Crystal  Space group  Theory  Bulk modulus [GPa]
NaCl-type protactinium nitride  -  r²SCAN  233
WHfCSi  R3m  PET-OMat-S (machine-learned potential)  188